Calculated properties

| formula | symmetry | functional | electronic permittivity in HSE06 |
|---|---|---|---|
| Ga2ZnGeN4 | I-4, No. 82 | HSE06, on the structure from r2SCANh | 5.19 |
| Mg2SeS | R-3m | HSE06, on the structure from HSEsol | 5.43 |
| half-Heusler titanium cobalt antimonide | - | HSE06, on the structure from r2SCAN | 17.02 |
| CuPN2 | I-42d | HSE06, on the structure from r2SCANh | 5.39 |
| Lu3CuSiS7 | P63 | HSE06, on the structure from r2SCANh | 6.55 |
| CaGa2N2 | P63/mmc | HSE06, on the structure from r2SCAN | 6.65 |
| Ga4Be5B6S20 | I-4, No. 82 | HSE06, on the structure from HSEsol | 5.81 |
| AlCO3F | P-62c, No. 190 | HSE06, on the structure from HSE06 | 2.10 |